Calculated properties

Na2(OH)I (P2_1/m) / r2SCAN+SOC / valence spin splitting 0.00 meV / valence spin splitting coefficient α 0.00 eV Å / conduction spin splitting 0.00 meV / conduction spin splitting coefficient α 0.00 eV Å
Tl2ZnCl4 (P2_1/m) / r2SCAN+SOC / valence spin splitting 0.00 meV / valence spin splitting coefficient α 0.00 eV Å / conduction spin splitting 0.00 meV / conduction spin splitting coefficient α 0.00 eV Å
NH4Y(SO4)2·H2O (P21/c) / r2SCAN+SOC / valence spin splitting 0.00 meV / valence spin splitting coefficient α 0.00 eV Å / conduction spin splitting 0.00 meV / conduction spin splitting coefficient α 0.00 eV Å
AgBr3 (R-3m) / r2SCAN+SOC / valence spin splitting 0.00 meV / valence spin splitting coefficient α 0.00 eV Å / conduction spin splitting 0.00 meV / conduction spin splitting coefficient α 0.00 eV Å
MgGaAlO4 (P4122) / r2SCAN+SOC / valence spin splitting 0.00 meV / conduction spin splitting 0.00 meV
InIBr (C2) / r2SCAN+SOC / valence spin splitting 28 meV / valence spin splitting coefficient α 0.39 eV Å / conduction spin splitting 94 meV
Li3GaF6 (C2/c) / r2SCAN+SOC / valence spin splitting 0.00 meV / valence spin splitting coefficient α 0.00 eV Å / conduction spin splitting 0.00 meV / conduction spin splitting coefficient α 0.00 eV Å
Cs2YScSe4 (P-3m1) / r2SCAN+SOC / valence spin splitting 0.00 meV / valence spin splitting coefficient α 0.00 eV Å / conduction spin splitting 0.00 meV / conduction spin splitting coefficient α 0.00 eV Å
Sr3Ga3Ge2TaO14 (P321) / r2SCAN+SOC / valence spin splitting 12 meV / conduction spin splitting 0.00 meV / conduction spin splitting coefficient α 0.05 eV Å
C6H12FeN8O8 (P-1) / r2SCAN+SOC / valence spin splitting 0.00 meV / valence spin splitting coefficient α 0.00 eV Å / conduction spin splitting 0.00 meV / conduction spin splitting coefficient α 0.00 eV Å
K2ReOBr5 (I4mm) / r2SCAN+SOC / valence spin splitting 0.00 meV / conduction spin splitting 0.00 meV
CaPtO3 (R-3) / r2SCAN+SOC / valence spin splitting 0.00 meV / valence spin splitting coefficient α 0.00 eV Å / conduction spin splitting 0.00 meV / conduction spin splitting coefficient α 0.00 eV Å